Within SevenNet-l3i5+D3(BJ) (machine-learned potential), Sc$_2$YAlO$_6$ (R32) (remark: without LO-TO splitting) is found to have a top optical phonon of 697 cm-1.
HfZrO4 (P-4m2) (+1.5% biaxial strain in the (001) plane, other dimensions held) was studied in DFT-PBEsol (remark: without LO-TO splitting), where its top optical phonon equals 635 cm-1.
Within PBE+U, TaLi$_2$SbO$_6$ (C2/m) (remark: without LO-TO splitting) is found to have a top optical phonon of 756 cm-1.
Within DFT (LDA), Fe$_2$Mn (P$\bar{3}$m1) (remark: without LO-TO splitting) is found to have a top optical phonon of 303 cm-1.